Calculations on Cu(cyclo[CH2CH2CHCHCH2CHCHCH]) adsorbed on Al-terminated θ-CuAl2(001) with rev-vdW-DF2 yield a nearest-neighbour distance from adsorbate Cu to surface Cu of 2.37 Å, a d<sub>min</sub>(Cu–Al), adsorbate Cu to surface Al of 2.48 Å, a d<sub>min</sub>(C–Al), adsorbate C to surface Al of 2.04 Å, a length of the longest C-C bond within the adsorbed species of 1.55 Å and a largest Cu-C bond length inside the adsorbate of 2.13 Å.